First-principles data

NbWC₂ [#44] / HSE12 (remark: doubtful: it includes the strain energy of another functional's geometry) / WC–NbC mixing energy (P6̄m2 endmembers as reference): 26.58 meV per atom